DFT results

As dangling bond (backed by two Ga and one In) with added OH near the interface of Al2O3 on In0.5Ga0.5As(110), depth 1.0 Å in In0.5Ga0.5As, interface 2 = lower (110) In0.5Ga0.5As face meeting Al2O3
functional: HISS
remark: one site in one model; shallow levels aren't counted; a lower structure may be missing; the passivant also bonds to other atoms
stable charge across the gap of In0.5Ga0.5As: 0.00 e